Calculations on Pt2IrO6 (C2/m) with r²SCAN+rVV10 yield a bulk elastic modulus of 97 GPa. Calculations on Nb3VS8 (R-3m) with r²SCAN+rVV10 yield a bulk elastic modulus of 42 GPa. Calculations on Ba2Pd6SbAs (R-3m) with r2SCAN meta-GGA yield a bulk elastic modulus of 85 GPa. With r²SCAN+U, we obtain for SrV3O8 (C2/m) a bulk elastic modulus of 60 GPa. Calculations on SrPdPtGe2 (P4/nmm) with r2SCAN meta-GGA yield a bulk elastic modulus of 105 GPa. Calculations on CsUNbO6 (P21/c) with r2SCAN meta-GGA yield a bulk elastic modulus of 34 GPa. With r2SCAN meta-GGA, we obtain for MgHf5N6 (C2/m) a bulk elastic modulus of 261 GPa. With r2SCAN meta-GGA, we obtain for Ca2Pd3Si5 (Ibam) a bulk elastic modulus of 114 GPa.